DFT results

Q: What does DFT-r2SCAN give for Li replacing Ti (Li_Ti) in L12 TiPt3 (substitution level 1/8) (remark: doubtful)?
A: The ΔE_sub is 0.66 eV.

Task: estimate the r2SCAN+SOC result for Ag replacing Ru (Ag_Ru) (site 2 of 3) in intermetallic Ru5Rh2Al7 [#10] (substitution level 1/10) (remark: doubtful: it includes the strain energy of another functional's geometry).
Answer: ΔE_sub 0.63 eV